Simulation summary

## barite-type SrSO4, on the r2SCAN structure
PBEsol results
remark: on the structure from r²SCAN, of the electrons alone, at long wavelengths
refractive index n: 1.68
Δn: 0.0125
measured: refractive index = 1.622 (celestine), size of the birefringence = 0.009 (celestite, single crystal, at 589 nm)